{"compound": "cubic gallium arsenide", "system": "complex of a tellurium dopant on an arsenic site and gallium on the arsenic site, charge 0, spin 1/2, about Cs symmetry, nucleus: Ga with 1 Ga at 2.39 Å, 2 As at 2.44 Å and 1 Te at 2.77 Å, 2.39 Å from the atom with the most spin", "method": "PBEsol on HSE06 geometries", "Voronoi atomic spin population ρ [electrons]": 0.039}
{"compound": "polar orthorhombic HfO2 (Pca2₁) with C on 1.56% of anion sites, charge-compensated by vacancies on 1.56% of O sites", "system": "uniform P → −P switching, O through the cation planes via Pbcm, unstressed Hf32CO62 cell", "method": "r²SCAN", "remark": "not checked against measurements", "ferroelectric switching barrier [meV per formula unit]": 201.2, "energy of the switched state referenced to the as-built state, dopants staying on the same sites [meV per formula unit]": 0.1, "spontaneous polarisation along c, taken as half the switched charge [μC cm⁻²]": 75.1}